Simulation summary

ScN (scandium nitride) (space group Fm-3m, No. 225), at the lattice parameters of InN by PBE → Poisson's ratio (Hill average) 0.153, longitudinal speed of sound in a polycrystal 8.221 km/s, transverse speed of sound in a polycrystal 5.261 km/s, elastic Debye temperature 731.1 K; vs measured: unstrained ScN (Fm-3m): Debye temperature 721 K
Bi3Se4Br (space group C2/m, No. 12), ε_[010] = -1.6%, uniaxial by SevenNet-l3i5+D3(BJ) (machine-learned potential) → energy relative to the unstrained cell 1.075 meV/atom, uniaxial stress, positive in tension -0.766 GPa